Q: What does LDA give for the (010) surface of ZrMoN2 (Pnma) (4.5 Å film) (remark: doubtful: it includes the strain energy of another functional's geometry)?
A: The surface energy is 2.79 J/m².

Task: estimate the PBEsol result for the (101) surface of V2MoRu3 (P4/mmm) (11.1 Å film).
Answer: surface energy 2.84 J/m²

Task: estimate the PBEsol result for the (010) surface of MoRuNi (P21/m) (10.6 Å film).
Answer: surface energy 2.80 J/m²

Task: estimate the PET-OMat-S (machine-learned potential) result for the (010) surface of MnFe4Ni (Amm2) (8.5 Å film).
Answer: surface energy 2.40 J/m²